{"formula": "tetragonal K3InBr4", "sg": "I4/mmm, tetragonal", "xc": "MACE-MPA-0 (machine-learned potential)", "formation energy from the elements [eV per atom]": -1.62}
{"formula": "VSn3S4Te4", "sg": "P3m1", "xc": "BEEF-vdW", "density of states within about 0.4 eV of the Fermi energy [states/eV per atom]": 0.526, "spin polarisation in the vicinity of the Fermi level [%]": 28.09, "maximum local spin moment [Bohr magnetons]": 1.447}